At the r2SCAN level, K substituting for Si in 3C-SiC (charge +1, 2 unpaired electrons) shows an on-site IFC of K (softest axis) of 9.5 eV/Å², an intermediate principal value of the onsite force-constant tensor Φ_ii of the potassium atom of 9.5 eV/Å² and a maximum principal value of the onsite force-constant tensor Φ_ii of the potassium atom of 10.0 eV/Å². According to r2SCAN, K substituting for In in bixbyite In2O3 (S6-symmetric In site, charge -2) (remark: rough, as an atom is too loosely held to be harmonic) has an on-site IFC of K (softest axis) of 3.3 eV/Å², an intermediate principal value of the onsite force-constant tensor Φ_ii of the potassium atom of 9.2 eV/Å² and a maximum principal value of the onsite force-constant tensor Φ_ii of the potassium atom of 9.2 eV/Å². According to PBEsol, K in an interstitial position in Si (charge +1) has an onsite force constant Φ_ii of the potassium atom along any direction of 12.7 eV/Å².